When Hf$_{3}$SiO$_{8}$ (C2, No. 5) is calculated with r²SCAN, the density is 9.05 g/cm3 and the cohesive energy E$_{c}$ is 7.44 eV atom⁻¹.
When copper zirconium selenide (Cu$_{4}$ZrSe$_{4}$) (P2/m, No. 10) is calculated with r²SCAN, the density is 6.37 g/cm3, the energy above the convex hull of competing phases is 55 meV per atom and the cohesive energy E$_{c}$ is 4.08 eV atom⁻¹.
When the Mn-Ga-Al compound Mn$_{3}$Ga$_{2}$Al$_{2}$ (C2/m, No. 12) is calculated with r²SCAN, the density is 6.01 g/cm3, the energy above the convex hull of competing phases is 37 meV per atom, the cohesive energy E$_{c}$ is 3.45 eV atom⁻¹ and the Fermi-level density of states is 0.38 per eV per atom.
When barium technetium oxide (BaTcO$_{3}$) (Pm-3m, No. 221) is calculated with r²SCAN, the density is 7.17 g/cm3, the energy above the convex hull of competing phases is -70 meV per atom and the cohesive energy E$_{c}$ is 5.78 eV atom⁻¹.